An O atom (bonded to 2 In and 1 Zn; to 2 In, 1 Ga and 1 Zn without the defect; 3.93 Å from the defect) at an O vacancy (charge +2; the missing O was bonded to 1 In, 1 Ga and 2 Zn; nearest metals Zn at 1.8 Å, Zn at 1.8 Å, Ga at 2.7 Å, In at 3.0 Å and Zn at 3.0 Å) in amorphous InGaZnO4 (cooled at 3 K/ps) was studied in HSE06 on r²SCAN geometries (remark: such values missed their lab check; a learned potential made the glass; includes a lasting rearrangement of the glass), where its C_Q (e²qQ/h) of ¹⁷O equals 5.07 MHz.